Simulation summary

NiSc2Ge (#11) | PBEsol | cell volume per atom: 17.4 A^3/atom
Mn2Co2MgO8 (#44) | r2SCAN+U | shear modulus of elasticity: 74 GPa | Young's modulus of elasticity: 191 GPa
ZnMg3Ca (#11), (100) slab | r²SCAN | work function: 3.07 eV
In3PdSr2 (#8) | r²SCAN | phonon-limited resistivity along the most conductive direction at 300 K: 22.59 μΩ-cm
CaV3O8 (C2/m), start: r²SCAN | spin-polarised G0W0@r2SCAN | r²SCAN-based G₀W₀ offset of the lowest unoccupied d level above the conduction band edge: 0.00 eV
D019 SnFe3 (#194), (11-20) slab | r²SCAN | surface energy: 1.44 J/m^2
Tl3TaSe4 (I-43m) | HSEsol | electronic dielectric constant: 7.32 | lowest Γ-point optical vibrational wavenumber: 29 cm-1 | top of the phonon spectrum at Γ with the LO–TO correction applied: 291 cm-1
Sb2Te2S (#166) | HSE06+D3 | calculated direct band gap: 0.14 eV | crystal density: 6.40 g/cm³ | energy above the convex hull of competing phases: 3 meV atom⁻¹
Ag3PS4 (silver thiophosphate) (#31) | HSE06 with spin-orbit coupling where it matters, averaged at 300 K, over all directions | HSE06 mean hole effective mass m_h*: 1.00 m₀
Li2MgHfS4 (I-4m2) | r2SCAN+rVV10 | total magnetic moment per atom: 0.00 μB/atom
AgLuSe2 (#19) | HSE06 | total magnetic moment per atom: 0.00 μB/atom
alpha-CsReO4 (I41/amd) | r²SCAN | total magnetic moment per atom: 0.00 μB/atom
WTeSe (#164) | r2SCAN+D4 (remark: with spin-orbit coupling) | energy above the convex hull of competing phases: 57 meV atom⁻¹
CaCu6Ge2 (P4/mmm), (102) surface | r²SCAN | surface energy: 1.18 J/m^2
CoFeHoGe2 (#119) | r²SCAN (remark: 4f moments left out) | maximum local magnetic moment: 2.82 μB | volume magnetization μ_0M: 0.62 T | abs((N_↑ − N_↓)/(N_↑ + N_↓)) at E_F: 28 % | magnetic energy difference ΔE = E_other − E_FM (lowest-energy other order): 16 meV per magnetic atom
BeCdS2 (#122) | r²SCAN | total magnetic moment per atom: 0.00 μB/atom
BeGeN2 (#33) | PBEsol, with HSE06's band energies | percentage of hole resistivity due to acoustic phonon scattering (rounded to the nearest 5%): 25 % | hole momentum relaxation time: 73 fs | hole mobility along the highest-mobility axis (full matrix elements): 180 cm²/(V s) | magnitude of the thermoelectric power α for hole doping of 10¹⁸ cm⁻³ within that model: 500 uV/K | hole DOS effective mass from the HSE06 band structure: 1.42 m₀ | hole weighted mobility μ_w (mobility × DOS mass^(3/2)): 170 cm²/(V s)
TaTi7C8 (#225) | the bands' velocities (r2SCAN, with PBEsol's spin-orbit correction) | ω_p (r2SCAN + SOC correction, if any): 4.44 eV
NiHo2BaO5 (#71) | HSE06, on the structure from r2SCAN+U, of the electrons alone, at long wavelengths | optical anisotropy Δn: 0.034 | RI: 2.030
B1 barium telluride | HSE06 | highest principal lattice thermal conductivity at 300 K from the Peierls–Boltzmann equation with the HSE06 hybrid functional: 7.38 W/m-K
Ti3CO2 (#70), (102) slab | r²SCAN | work function: 2.96 eV
TlScS2 (P63/mmc), (0001) surface | r2SCAN+rVV10 | surface energy: 0.34 J/m^2
Ti3AlO (Cmcm) | r²SCAN | ΔH_f: -1.39 eV atom⁻¹
NbCl4 (niobium tetrachloride) (#12), temperature: 300 | HSE06+D3 | c-axis κ_l at T = 300 K obtained by solving the BTE at the HSE06 level: 0.95 W/m-K
SnZrO4 (#65) | PBEsol | ΔH_f: -2.58 eV atom⁻¹
Lu3Te4 (#65) | Eliashberg theory (on r2SCAN's linear response, with PBEsol's spin-orbit correction) | Sommerfeld constant from r2SCAN with any spin-orbit coupling correction included: 5.47 mJ/(mol K²) | r2SCAN superconducting critical temperature from the anisotropic Eliashberg equations with any spin–orbit coupling (SOC) correction applied: 0.0 K | electron-phonon interaction constant λ: 0.25 | r2SCAN-based isotropic Migdal–Eliashberg critical temperature corrected for spin-orbit interaction where applicable: 0.0 K | r2SCAN λ⟨ω²⟩ with spin-orbit correction where applied: 33 meV² | logarithmic average phonon frequency ω_log: 10.0 meV
AlCuNi (#99) | r²SCAN | total magnetic moment per atom: 0.00 μB/atom
InZnAsTe (#160) | r²SCAN | total magnetic moment per atom: 0.00 μB/atom
spinel zinc cobaltite | r2SCAN+U | bulk modulus: 229 GPa
HfZnAl (Imma) | PBEsol | cell volume per atom: 16.3 A^3/atom
Fe(SCN)2 (C2/m) | r²SCAN | shear modulus of elasticity: 11 GPa | Young's modulus of elasticity: 27 GPa
In3Te2Se2 (#166) | rev-vdW-DF2 | total magnetic moment per atom: 0.00 μB/atom